Simulation summary

compound & case & functional & remark & ionic polarization P$_{ion}$ (nominal charges) [μC/cm²] \\
\hline
Hf-substituted perovskite BaTiO$_3$ (1 Hf on Ti sites per 8 formula units) & R3m phase, no external stress, a ≤ b ≤ c in pseudocubic notation & LDA & not checked against measurements; the cell is polar, so this may be a frozen ferroelectric's response; includes local shifts around the defects & 17.6 \\